Calculated properties

monoclinic RuSrO₃ (Cm, No. 8) by r2SCAN meta-GGA (remark: has imaginary modes; may be too low, without LO-TO splitting) => ω_max 673 1/cm
hexagonal AlSe (P6₃mc, No. 186) by r2SCAN+rVV10 => ω_max 461 1/cm, mean vibrational frequency 218 1/cm, equivalent Debye temperature for the first phonon frequency moment 418 K, largest phonon DOS gap 87 1/cm, zero-point vibrational energy 40.5 meV/atom, cv at 298 K 0.420 J g⁻¹ K⁻¹
tetragonal Ni₂LaSi₂ (I4/mmm, No. 139) by r2SCAN meta-GGA => ω_max 337 1/cm, mean vibrational frequency 199 1/cm, equivalent Debye temperature for the first phonon frequency moment 381 K, largest phonon DOS gap 73 1/cm, zero-point vibrational energy 37.0 meV/atom, cv at 298 K 0.365 J g⁻¹ K⁻¹
cubic Pr₃Sb₅O₁₂ (I-43m, No. 217) by r2SCAN meta-GGA => ω_max 704 1/cm, maximum ωLO(Γ) 692 1/cm, mean vibrational frequency 297 1/cm, equivalent Debye temperature for the first phonon frequency moment 570 K, largest phonon DOS gap 23 1/cm, zero-point vibrational energy 55.2 meV/atom
tetragonal Co₂B (I4/mcm, No. 140) by r2SCAN meta-GGA => ω_max 551 1/cm, mean vibrational frequency 316 1/cm, equivalent Debye temperature for the first phonon frequency moment 606 K, largest phonon DOS gap 64 1/cm, zero-point vibrational energy 58.7 meV/atom, cv at 298 K 0.473 J g⁻¹ K⁻¹
trigonal ErH₃ (P-3c1, No. 165) by r2SCAN meta-GGA (remark: has imaginary modes; may be too low, without LO-TO splitting) => ω_max 1463 1/cm
mazorite (Ba₃P₂O₈) by r2SCAN meta-GGA => ω_max 1113 1/cm, maximum ωLO(Γ) 1113 1/cm, mean vibrational frequency 410 1/cm, equivalent Debye temperature for the first phonon frequency moment 787 K, largest phonon DOS gap 322 1/cm, zero-point vibrational energy 76.3 meV/atom
vacancy-ordered double perovskite PdCs₂I₆ by r2SCAN+rVV10 (remark: may be too low, without LO-TO splitting) => ω_max 199 1/cm
trigonal Ti₃LiS₆ (P-3m1, No. 164) by r2SCAN+rVV10 => ω_max 433 1/cm, mean vibrational frequency 242 1/cm, equivalent Debye temperature for the first phonon frequency moment 464 K, largest phonon DOS gap 0 1/cm, zero-point vibrational energy 45.0 meV/atom, cv at 298 K 0.643 J g⁻¹ K⁻¹
trigonal Mn₂CaSb₂ (P-3m1, No. 164) by r2SCAN+rVV10 => ω_max 223 1/cm, maximum ωLO(Γ) 223 1/cm, mean vibrational frequency 138 1/cm, equivalent Debye temperature for the first phonon frequency moment 265 K, largest phonon DOS gap 8 1/cm, zero-point vibrational energy 25.7 meV/atom
Ba3SrSi2 (Pmc21) by r2SCAN meta-GGA => ω_max 233 1/cm, maximum ωLO(Γ) 231 1/cm, mean vibrational frequency 107 1/cm, equivalent Debye temperature for the first phonon frequency moment 206 K, largest phonon DOS gap 36 1/cm, zero-point vibrational energy 20.0 meV/atom
hexagonal Ba₃Sb₂P (P-62m, No. 189) by r2SCAN+rVV10 => ω_max 374 1/cm, mean vibrational frequency 106 1/cm, equivalent Debye temperature for the first phonon frequency moment 203 K, largest phonon DOS gap 171 1/cm, zero-point vibrational energy 19.7 meV/atom, cv at 298 K 0.212 J g⁻¹ K⁻¹
monoclinic BaFe₂P₄O₁₄ (C2/c, No. 15) by r2SCAN+U => ω_max 1242 1/cm, mean vibrational frequency 494 1/cm, equivalent Debye temperature for the first phonon frequency moment 948 K, largest phonon DOS gap 162 1/cm, zero-point vibrational energy 91.9 meV/atom, cv at 298 K 0.571 J g⁻¹ K⁻¹
rhombohedral GaCoLa₂O₆ (R-3, No. 148) by r2SCAN+U => ω_max 732 1/cm, mean vibrational frequency 330 1/cm, equivalent Debye temperature for the first phonon frequency moment 633 K, largest phonon DOS gap 36 1/cm, zero-point vibrational energy 61.4 meV/atom, cv at 298 K 0.393 J g⁻¹ K⁻¹
monoclinic CoSF (P2/m, No. 10) by r2SCAN meta-GGA => ω_max 440 1/cm, mean vibrational frequency 259 1/cm, equivalent Debye temperature for the first phonon frequency moment 497 K, largest phonon DOS gap 0 1/cm, zero-point vibrational energy 48.2 meV/atom, cv at 298 K 0.591 J g⁻¹ K⁻¹
monoclinic Bi₃Ca₈Sb₃ (C2, No. 5) by r2SCAN+rVV10 => ω_max 195 1/cm, mean vibrational frequency 119 1/cm, equivalent Debye temperature for the first phonon frequency moment 229 K, largest phonon DOS gap 25 1/cm, zero-point vibrational energy 22.2 meV/atom, cv at 298 K 0.258 J g⁻¹ K⁻¹
cubic Fe₁₅Mn (Pm-3m, No. 221) by r2SCAN meta-GGA => ω_max 307 1/cm, mean vibrational frequency 219 1/cm, equivalent Debye temperature for the first phonon frequency moment 420 K, largest phonon DOS gap 0 1/cm, zero-point vibrational energy 40.7 meV/atom, cv at 298 K 0.406 J g⁻¹ K⁻¹
Ba3V2O8 (R-3m) by r2SCAN meta-GGA => ω_max 935 1/cm, maximum ωLO(Γ) 935 1/cm, mean vibrational frequency 331 1/cm, equivalent Debye temperature for the first phonon frequency moment 635 K, largest phonon DOS gap 370 1/cm, zero-point vibrational energy 61.5 meV/atom
rhombohedral TiIn₂MgO₆ (R3, No. 146) by r2SCAN meta-GGA => ω_max 709 1/cm, maximum ωLO(Γ) 707 1/cm, mean vibrational frequency 358 1/cm, equivalent Debye temperature for the first phonon frequency moment 686 K, largest phonon DOS gap 37 1/cm, zero-point vibrational energy 66.5 meV/atom
tetragonal AlPTe₄ (P-42c, No. 112) by r2SCAN+rVV10 => ω_max 382 1/cm, mean vibrational frequency 158 1/cm, equivalent Debye temperature for the first phonon frequency moment 302 K, largest phonon DOS gap 108 1/cm, zero-point vibrational energy 29.3 meV/atom, cv at 298 K 0.245 J g⁻¹ K⁻¹
BaGaSb (P3m1) by r2SCAN+rVV10 => ω_max 174 1/cm, maximum ωLO(Γ) 174 1/cm, mean vibrational frequency 106 1/cm, equivalent Debye temperature for the first phonon frequency moment 203 K, largest phonon DOS gap 23 1/cm, zero-point vibrational energy 19.7 meV/atom
orthorhombic IrF₄ (Fdd2, No. 43) by r2SCAN meta-GGA => ω_max 703 1/cm, maximum ωLO(Γ) 703 1/cm, mean vibrational frequency 314 1/cm, equivalent Debye temperature for the first phonon frequency moment 602 K, largest phonon DOS gap 98 1/cm, zero-point vibrational energy 58.4 meV/atom
Y2PtN2 (I4/mmm) by r2SCAN meta-GGA (remark: may be too low, without LO-TO splitting) => ω_max 641 1/cm
PbFe3(PO4)(SO4)(OH)6 (R3m) by r2SCAN+U => ω_max 3554 1/cm, maximum ωLO(Γ) 3552 1/cm, mean vibrational frequency 721 1/cm, equivalent Debye temperature for the first phonon frequency moment 1382 K, largest phonon DOS gap 2058 1/cm, zero-point vibrational energy 134.0 meV/atom